- baddeleyite (ZrO$_{2}$), niobium-hydrogen pair ($\mathrm{Nb_{Zr}}$–$\mathrm{H_{i}}$), charge +1, spin 1/2, about C1 symmetry, nucleus: Zr with 7 O at 2.05 to 2.26 Å, 3.54 Å from the atom with the most spin: DD-PBE0 on HSE06 geometries (remark: not checked against measurements) quadrupole coupling eQVzz/h of ⁹¹Zr -21.9 MHz
- ordered Hf$_{0.5}$Zr$_{0.5}$O$_{2}$ (No. 7), yttrium-vacancy pair (YHf–VO), polar orthorhombic phase, Hf and Zr in alternate (001) planes, charge 0, spin 1/2, on the O site with 2 Hf and 1 Zr at a mean 2.11 Å, about C1 symmetry, nucleus: Zr with 7 O at 2.04 to 2.28 Å, 3.54 Å from the atom with the most spin: DD-PBE0 on HSE06 geometries quadrupole coupling eQVzz/h of ⁹¹Zr 22.4 MHz, net spin on the atom (in its Voronoi cell) 0.006 electrons